DFT results

formula; symmetry; functional; remark; result
V4InGeC2; P-6m2; r2SCAN; -; "stiffness matrix element C11 311 GPa; stiffness matrix element C12 98.0 GPa; stiffness matrix element C13 130 GPa; stiffness matrix element C33 298 GPa; stiffness matrix element C44 137 GPa"
MnRu5Al6; Cmmm; r2SCAN; -; "stiffness matrix element C11 368 GPa; stiffness matrix element C12 93.1 GPa; stiffness matrix element C13 130 GPa; stiffness matrix element C22 360 GPa; stiffness matrix element C23 127 GPa; stiffness matrix element C33 324 GPa"
BaRh3As2; C2/m; r2SCAN; -; "stiffness matrix element C11 152 GPa; stiffness matrix element C12 95.3 GPa; stiffness matrix element C13 62.3 GPa; stiffness matrix element C22 163 GPa; stiffness matrix element C23 60.5 GPa; stiffness matrix element C33 105 GPa"
C16H32N2O9; C2; r²SCAN+rVV10; -; "stiffness matrix element C11 46.6 GPa; stiffness matrix element C12 14.2 GPa; stiffness matrix element C13 11.0 GPa; stiffness matrix element C22 45.4 GPa; stiffness matrix element C23 15.9 GPa; stiffness matrix element C33 35.5 GPa"
ScPS4; P-1; r²SCAN+rVV10; -; "stiffness matrix element C24 -1.6 GPa; stiffness matrix element C25 -0.4 GPa; stiffness matrix element C26 -1.6 GPa; stiffness matrix element C34 2.3 GPa; stiffness matrix element C35 0.7 GPa; stiffness matrix element C36 1.0 GPa"
ZnTe6O13; R-3; r2SCAN; -; stiffness matrix element C15 -5.9 GPa
La3AgAl3; C2/m; r2SCAN; -; "stiffness matrix element C44 33.1 GPa; stiffness matrix element C55 14.2 GPa; stiffness matrix element C66 26.6 GPa; stiffness matrix element C15 21.7 GPa; stiffness matrix element C25 -0.8 GPa; stiffness matrix element C35 18.8 GPa"
Zr2CuP; Amm2; r2SCAN; -; "stiffness matrix element C44 92.0 GPa; stiffness matrix element C55 97.8 GPa; stiffness matrix element C66 133 GPa"
Rh4Ir5Pt; C2/m; r2SCAN; -; stiffness matrix element C46 -17.2 GPa
Cd3SeS2; Fdd2; r²SCAN+rVV10; -; "stiffness matrix element C44 23.7 GPa; stiffness matrix element C55 23.6 GPa; stiffness matrix element C66 8.3 GPa"
C14H9Cl2N; P-1; r²SCAN+rVV10; -; "stiffness matrix element C44 6.1 GPa; stiffness matrix element C55 6.8 GPa; stiffness matrix element C66 4.9 GPa; stiffness matrix element C14 1.5 GPa; stiffness matrix element C15 -0.7 GPa; stiffness matrix element C16 -3.9 GPa"
Ba2YInS5; Cmc21; r²SCAN+rVV10; -; "stiffness matrix element C11 103 GPa; stiffness matrix element C12 26.3 GPa; stiffness matrix element C13 35.4 GPa; stiffness matrix element C22 54.4 GPa; stiffness matrix element C23 31.9 GPa; stiffness matrix element C33 69.0 GPa"
Nb2CoGa3; P63/mmc; r2SCAN; -; "stiffness matrix element C11 301 GPa; stiffness matrix element C12 111 GPa; stiffness matrix element C13 105 GPa; stiffness matrix element C33 318 GPa; stiffness matrix element C44 116 GPa"
Au3Zn2Al2; C2/m; r2SCAN; -; stiffness matrix element C46 -11.8 GPa
AgAlP2O7; P21/c; r2SCAN; -; stiffness matrix element C46 -2.9 GPa
cubic CsK2Sb; -; r²SCAN+rVV10; -; "stiffness matrix element C11 26.0 GPa; stiffness matrix element C12 10.8 GPa; stiffness matrix element C44 13.9 GPa"
Ti5Ge2Bi; I4/mcm; r2SCAN; -; "stiffness matrix element C11 257 GPa; stiffness matrix element C12 65.1 GPa; stiffness matrix element C13 83.0 GPa; stiffness matrix element C33 174 GPa; stiffness matrix element C44 70.4 GPa; stiffness matrix element C66 74.6 GPa"
HfCo6Ga6; Immm; r2SCAN; -; "stiffness matrix element C44 69.0 GPa; stiffness matrix element C55 87.8 GPa; stiffness matrix element C66 74.2 GPa"
TiMnPt2; P4/mmm; r2SCAN; -; "stiffness matrix element C11 277 GPa; stiffness matrix element C12 156 GPa; stiffness matrix element C13 139 GPa; stiffness matrix element C33 331 GPa; stiffness matrix element C44 101 GPa; stiffness matrix element C66 96.0 GPa"
Sc4Ru2Sn5; P2/m; r2SCAN; -; "stiffness matrix element C44 40.1 GPa; stiffness matrix element C55 45.1 GPa; stiffness matrix element C66 45.4 GPa; stiffness matrix element C15 -11.4 GPa; stiffness matrix element C25 1.0 GPa; stiffness matrix element C35 -4.0 GPa"
YPtAl5; P4/mmm; r2SCAN; -; "stiffness matrix element C11 222 GPa; stiffness matrix element C12 28.9 GPa; stiffness matrix element C13 53.6 GPa; stiffness matrix element C33 205 GPa; stiffness matrix element C44 59.4 GPa; stiffness matrix element C66 57.8 GPa"
β-Gd2Mo3O12; P-421m; r2SCAN; -; "stiffness matrix element C11 110 GPa; stiffness matrix element C12 43.2 GPa; stiffness matrix element C13 37.6 GPa; stiffness matrix element C33 105 GPa; stiffness matrix element C44 27.0 GPa; stiffness matrix element C66 31.7 GPa"
Ba(O2)3; C2/c; r2SCAN; -; stiffness matrix element C46 -5.6 GPa
2H-LiNbS2; P63/mmc; r2SCAN; -; "stiffness matrix element C11 204 GPa; stiffness matrix element C12 54.9 GPa; stiffness matrix element C13 35.0 GPa; stiffness matrix element C33 139 GPa; stiffness matrix element C44 49.6 GPa"
BaHo2ZnO5; Pnma; r2SCAN; -; "stiffness matrix element C44 59.8 GPa; stiffness matrix element C55 94.9 GPa; stiffness matrix element C66 42.8 GPa"
PtN2S2; C2/m; r²SCAN+rVV10; elastically unstable; "stiffness matrix element C44 -0.7 GPa; stiffness matrix element C55 5.3 GPa; stiffness matrix element C66 37.2 GPa; stiffness matrix element C15 1.2 GPa; stiffness matrix element C25 -1.2 GPa; stiffness matrix element C35 -0.1 GPa"
Sr8Bi5Te; I-4; r²SCAN+rVV10; -; stiffness matrix element C16 -1.8 GPa
BaAg2ZnF8; P-1; r2SCAN; -; "stiffness matrix element C11 64.2 GPa; stiffness matrix element C12 44.2 GPa; stiffness matrix element C13 43.0 GPa; stiffness matrix element C22 85.2 GPa; stiffness matrix element C23 44.1 GPa; stiffness matrix element C33 75.2 GPa"
Ca2ZrVO6; P21/c; r²SCAN+U; -; "stiffness matrix element C44 98.1 GPa; stiffness matrix element C55 84.6 GPa; stiffness matrix element C66 110 GPa; stiffness matrix element C15 -4.1 GPa; stiffness matrix element C25 3.0 GPa; stiffness matrix element C35 -4.7 GPa"
NiInSn3; C2/m; r2SCAN; -; "stiffness matrix element C11 101 GPa; stiffness matrix element C12 41.7 GPa; stiffness matrix element C13 57.5 GPa; stiffness matrix element C22 127 GPa; stiffness matrix element C23 35.8 GPa; stiffness matrix element C33 116 GPa"
SrAg2SnSe2S2; C2; r²SCAN+rVV10; -; "stiffness matrix element C11 65.1 GPa; stiffness matrix element C12 35.1 GPa; stiffness matrix element C13 38.2 GPa; stiffness matrix element C22 50.9 GPa; stiffness matrix element C23 36.8 GPa; stiffness matrix element C33 76.6 GPa"
RePCl9; P-1; r²SCAN+rVV10; -; "stiffness matrix element C24 -0.3 GPa; stiffness matrix element C25 0.9 GPa; stiffness matrix element C26 -1.7 GPa; stiffness matrix element C34 2.9 GPa; stiffness matrix element C35 2.6 GPa; stiffness matrix element C36 1.9 GPa"